We ran transition-state theory on rev-vdW-DF2//r2SCAN+rVV10 (no better than guessing on published processes) on the initial uptake of tricarbonyl(trimethylenemethane)ruthenium with no inhibitor on clean ruthenium (0001) versus OH-terminated amorphous SiO₂ (4.1 OH/nm²) (precursor gas at 10 Pa) (remark: this method missed its lab check on sticking probabilities; first steps on ideal surfaces, not a film's selectivity; one patch of a glass that a learned potential made; the reference surface relaxed to a lower form; the slab has a lower form; this approach missed its lab check on selectivity; uptake on Ru(0001) may be too high) and found that its log10 of the uptake rate on Ru(0001) over that on SiO2 (150 °C) is 8.7.